| formula | space group | case | functional | result |
|---|---|---|---|---|
| Ta3SiC4 | P-43m, #215 | - | PET-OMAD-S (machine-learned potential) | min. optical phonon freq. at Γ (imag. as negative) 128.5 cm⁻¹ |
| Mn2NiTe4 | Fd-3m, #227 | - | SevenNet-l3i5 (machine-learned potential) | min. optical phonon freq. at Γ (imag. as negative) 45.43 cm⁻¹ |
| NiZnSe2 | R-3m | -1.6% biaxial strain in the (0001) plane | GGA-PBE | min. optical phonon freq. at Γ (imag. as negative) 73.33 cm⁻¹ |
| Al3As2P | P3m1, #156 | - | DFT-LDA | min. optical phonon freq. at Γ (imag. as negative) 66.24 cm⁻¹ |
| GeSiO4 | Cmmm | -1.5% uniaxial strain along [100] | GGA-PBEsol | min. optical phonon freq. at Γ (imag. as negative) 176.5 cm⁻¹; mean electronic dielectric constant ε∞ 3.873 |
| Sr3AsCl3 | Pm-3m, #221 | - | PET-OMat-S+D3(BJ) (machine-learned potential) | min. optical phonon freq. at Γ (imag. as negative) 57.48 cm⁻¹ |
| WS2 | - | sheet | GGA-PBE | min. optical phonon freq. at Γ (imag. as negative) 288.6 cm⁻¹ |
| CuAgCl2 | R-3m, #166 | - | PET-OMat-S (machine-learned potential) | min. optical phonon freq. at Γ (imag. as negative) -46.16 cm⁻¹ |